formula  space group  system  functional  remark  result
MeOH adsorbed on amorphous Ta2O5 with 4.7 OH per nm²  -  coverage 0.79 per nm², intact  RPBE-D3//r²SCAN+rVV10  not checked against measurements; one small patch, and a learned potential made the glass; the surface is metastable, as it has a lower form  adsorption energy (negative if bound) -0.84 eV
Ru_4 cluster on α-cristobalite SiO2(101) functionalized with Cl at 4.9 per nm²  -  lowest form found, unreacted with the surface  HSE06+D3(BJ)//r²SCAN+rVV10  the same calculation in r2SCAN+rVV10 missed its lab check; may include a change of the surface itself; rests on an intact structure that is metastable against reacting with the surface  binding energy per atom against isolated adatoms (positive if bound) 1.69 eV; binding energy per atom against free atoms (positive if bound) 2.47 eV; energy to split into adsorbed clusters of 2 and 2 atoms 4.27 eV
GaN(0001) with an overlayer of Al2SiO5  -  N atom (bonded to 1 Si at 1.70 Å and 3 Ga at 2.02 to 2.08 Å; bonded to the added Si; 1.5 Å into the GaN from the interface at the Ga face (0001) of GaN) at a Ga dangling bond (backed by three N) with Si in place of the Ga (charge +2; 1.4 Å into the GaN from the interface at the Ga face (0001) of GaN) in a stack  r²SCAN ΔSCF on HSE06 geometries  atoms' shifts narrowly missed their lab check; one small model of the interface  core-level N 1s binding-energy shift (relative to the same atom without the defect) 1.77 eV
a free-standing (101) film of 6 cation layers cut from tetragonal (P42/nmc) Hf0.5Zr0.5O2  -  indexed on a 3.6 × 3.6 × 5.2 Å cell, Hf and Zr in alternate planes, bare, doped with 2 Lu for Hf and 1 O vacancy per 45 Å² cell, dopants in the outermost cation layer  one-shot HSE06 on r²SCAN+rVV10 orbitals and geometries  the same calculation in r2SCAN+rVV10 missed its lab check; the doped film is only metastable; the doped film is only metastable with the dopants in the middle; includes a rearrangement of a face with the dopants in the middle  segregation energy from the film's middle (negative if favorable) -0.450 eV per Lu
amorphous In-Ga-Zn oxide (In:Ga:Zn = 2:1:3)  -  Zn atom (bonded to 4 O; 3.55 Å from the defect) at an O vacancy holding one H (charge -1; as H on metal; the missing O was bonded to 2 In and 2 Zn; nearest metals Zn at 1.5 Å, In at 1.7 Å, Zn at 2.1 Å, In at 2.5 Å and In at 3.5 Å)  r²SCAN  such values missed their lab check; a learned potential made the glass; it may ionize in a larger cell; metals trap two of the electrons, and in HSE06 such forms are almost never as stable as charge +1  quadrupole coupling C_Q of ⁶⁷Zn 26.3 MHz; field-gradient asymmetry η 0.77
an antiparallel bilayer of MgBr2 on HfSe2 in AbC AcB stacking  -  sites lettered from the bottom, anions in capitals, strained to a common lattice  optB86b-vdW  not checked against measurements  electrostatic potential step (vacuum above minus below) 130.9 mV; interlayer shear mode of rigid layers 14.3 cm-1; interlayer breathing mode of rigid layers 29.6 cm-1
an O vacancy near the interface of orthorhombic HfO2(100) on amorphous SiO2  -  5.7 Å into the amorphous SiO2 from interface 1, at a site bonded to 2 Si  r²SCAN  one site in one model; shallow levels aren't counted; includes a wider rearrangement of the stack  stable charge with the Fermi level at the VBM of orthorhombic HfO2 2 e; stable charge with the Fermi level at the CBM of orthorhombic HfO2 -2 e
the reaction Al(acac)I2* → AlI2* + acac* on Al-terminated NiAl(100)  -  acac: acetylacetonate  harmonic transition-state theory on rev-vdW-DF2  this method missed its lab check on barriers; a lower path, on which other bonds change too, may exist; only an estimate, as no saddle converged  log10 of the forward rate constant in s⁻¹ (200 °C) 4.9; log10 of the forward rate constant in s⁻¹ (300 °C) 6.4; log10 of the forward rate constant in s⁻¹ (400 °C) 7.4; log10 of the reaction probability per collision from the gas (300 °C) 0.0
cubic boron monoarsenide  -  Ge substitutional on B, charge +1  PBEsol (partly with r²SCAN force constants) + T-matrix  not checked against measurements; from a small supercell, whose images affect the defect strongly  lowest resonant phonon-scattering frequency (sharp or broad, from the scattering phase shifts) 3.6 THz
Te-site-doped ZnTe (F-43m) with 5.6×10²⁰ As atoms per cm³ (3.12% of that sublattice)  -  periodic array of neutral dopants, at the undoped r2SCAN+rVV10 lattice, no spin-orbit coupling  r²SCAN  not checked against measurements  dopant scattering potential for holes (rms matrix element times cell volume, between states 0.52 Å⁻¹ apart and 0.21 eV from the band edge) 51 eV Å³
nickel monosilicide (NiSi)  Pnma, No. 62  vacancy-assisted Sc migration, on Ni's site, paired with a vacancy of Ni, axes b < a < c  optB86b-vdW on r²SCAN geometries  the same calculation in r2SCAN missed its lab check; an upper bound  activation energy of diffusion at a fixed vacancy concentration 1.44 eV
gallium vacancy near the interface of HfO2 with the (0001) surface of GaN  -  1.6 Å into the GaN from interface 2, the N face, (000-1), of GaN against HfO2, at a site bonded to 4 N  TASK  one site in one model; the defect moves or rebonds away from this site; includes a wider rearrangement of the stack; not converged with the cell's size; the same calculation in HSE06 missed its lab check  effective correlation energy U (charge +3) 0.50 eV
W_Hf substitutional defect near the interface of amorphous HfO2 on 1L WSe2  -  5.9 Å into the amorphous HfO2 from interface 1, at a site bonded to 7 O  HSE06+D3(BJ)  one site in one model; this method missed its lab check  effective correlation energy U (charge +1) 0.31 eV
interstitial H near the Si(001)/HfSiO4 interface  -  0.1 Å into the Si from interface 1, the upper (001) face of Si against HfSiO4, bonded to 1 O at charge +1, bonded to 1 Si at charge -1  HISS  one site in one model; includes a wider rearrangement of the stack; its rebonding leaves an atom further out short of a bond; not converged with the cell's size; its depth differs with its charge; the same calculation in HSE06 missed its lab check  effective correlation energy U (charge 0) -1.78 eV
3C-SiC  F-43m  Co on C's site, charge +2, 1 unpaired electron, Co relaxed off the site, like an interstitial beside a vacancy, no free-carrier scattering  r²SCAN + T-matrix and Boltzmann transport  this method missed its lab check on dopants that give free carriers; the defect's scattering is probably a little low; leaves out scattering by the defect's spin or reorientation; may not be converged in the phonon mesh; rough, as a distortion around the defect is nearly unstable  lattice thermal conductivity at 300 K (1e17 defects/cm³) 501 W/(m K); lattice thermal conductivity at 300 K (1e18 defects/cm³) 471 W/(m K); lattice thermal conductivity at 300 K (1e19 defects/cm³) 336 W/(m K); lattice thermal conductivity at 300 K (1e20 defects/cm³) 136 W/(m K)
calcium difluoride (CaF2)  Fm-3m, No. 225  Na substitutional on Ca neighboring an interstitial H atom, charge 0, C2v symmetry, local vibrational mode: the 2nd highest of 4, a bend or wag of H across its bonds to F and F  r²SCAN  -  share of the mode's kinetic energy (on the defect's H) 0.98; angle of the motion from a ⟨110⟩ direction (for the defect's H) 0 degrees
Si(100)-(2×1) surface with all dimers doubly occupied by Br (one per dimer atom)  -  one impact of a neutral 25 eV Ne atom, incident along the normal, aimed at a point 0.1 Å from the highest Si atom, on a line that passes 0.77 Å from Br 2.1 Å above the top and 0.10 Å from Si at the top, slab at 0 K  r²SCAN molecular dynamics  one trajectory, not a mean  kinetic energy of the atoms that stay (at the run's end, after 499 fs) 3.75 eV; gain in potential energy (at the run's end, after 499 fs) 8.15 eV; energy carried off by the damping that stands for the surrounding solid (at the run's end, after 499 fs) 3.59 eV
interfacial diffusion of Cu at the Rh(111)/α-Al2O3(0001) coincidence interface with Al termination  -  matched at 3:1 surface cells, rotated by 30°, Al2O3 strained by -2.2% and -2.2%  RPBE  the same calculation in r2SCAN missed its lab check; an idealized interface; the cell's two interfaces act on each other across the thin layer  energy of the substitutional Cu above the most stable state of Cu there 0.00 eV; energy of the pair of substitutional Cu and a vacancy on Rh sites above the most stable state of Cu there 0.81 eV; energy of the Cu interstitial or interstitialcy above the most stable state of Cu there 1.73 eV
H2* → 2 H* on Co/Si-terminated CoSi(100) at 8.5 Cl nm⁻² precoverage  -  1.17 nm² cell  harmonic transition-state theory on optB88-vdW//rev-vdW-DF2  the same calculation in rev-vdW-DF2 missed its lab check on clean surfaces' barriers; the surface itself rearranges  log10 of the forward rate constant in s⁻¹ (200 °C) 10.0; log10 of the forward rate constant in s⁻¹ (300 °C) 10.5; log10 of the forward rate constant in s⁻¹ (400 °C) 10.9; log10 of the backward rate constant in s⁻¹ (300 °C, per site at unit coverages) 11.5
2H-aluminium nitride  -  Ca substitutional on Al neighboring a N-site vacancy, net spin 1 μB at charge -1 and 0 μB at charge -2  r²SCAN  a lower electronic state was found; such values missed their lab check  relaxation energy (charge -1, from the geometry of charge -2) 0.73 eV; Huang Rhys factor (charge -1, from the geometry of charge -2) 12; effective phonon energy (charge -1, along the -1/-2 configuration coordinate) 50 meV; relaxation energy (charge -2, from the geometry of charge -1) 0.69 eV; Huang Rhys factor (charge -2, from the geometry of charge -1) 11; effective phonon energy (charge -2, along the -1/-2 configuration coordinate) 50 meV
As dangling bond backed by one each of As, Ga and In, with an Cl atom added, near the interface of Al2O3 on As-terminated In0.5Ga0.5As(001)  -  1.3 Å into the In0.5Ga0.5As from interface 2, the lower As-terminated (001) face of In0.5Ga0.5As against Al2O3  HSE06  one site in one model; shallow levels aren't counted; a lower structure may be missing; the passivant also bonds to other atoms; the passivant doesn't stay bonded at the defect; the defect moves or rebonds away from this site; a nearby site is lower; a lower state of another sort isn't counted; the carrier is trapped on other atoms nearby  stable charge with the Fermi level at the VBM of In0.5Ga0.5As 1 e; stable charge with the Fermi level at the CBM of In0.5Ga0.5As -2 e
Na2Si2O5 (amorphous)  -  reaction Na-O + NH3 → Na-NH2 + H-O of one molecule with one Na-O bond, at one 2.27 Å bond picked for a low transition state, with the attacked Na bonded to 4 O, and the leaving O to 1 Si and 3 Na at angles of 88°, 120° and 139° to the bond  r²SCAN on r²SCAN+rVV10 geometries  not checked against measurements; a learned potential made the glass; other bonds change too; the search is unsure in glasses with a metal; includes a lasting rearrangement of the glass  energy of the molecule beside the bond before it reacts (relative to the free gas and the empty glass) -0.62 eV
boron nitride (BN)  F-43m, No. 216  Cr substitutional on B, charge +1, spin 1, about Td symmetry, nucleus: B with 4 N at 1.55 to 1.57 Å, 4.44 Å from the atom with the most spin, mean of 12 alike  PBEsol on HSE06 geometries  -  isotropic ¹¹B hyperfine coupling a 0.18 MHz; axial ¹¹B hyperfine coupling b (A∥ = a + 2b) 0.28 MHz; quadrupole coupling eQVzz/h of ¹¹B -0.16 MHz; net spin on the atom (in its Voronoi cell) 0.000 electrons
monoclinic HfO2  P21/c  Mg on Hf's site next to interstitial Cu, charge +2, spin 1/2, about C1 symmetry, nucleus: Hf with 7 O at 2.06 to 2.18 Å, 2.17 Å from the atom with the most spin  r²SCAN on HSE06 geometries  hardly checked against measurements for such a metal; the isotropic part lacks core polarization  isotropic ¹⁷⁷Hf hyperfine coupling a -17.0 MHz; axial ¹⁷⁷Hf hyperfine coupling b (A∥ = a + 2b) -0.56 MHz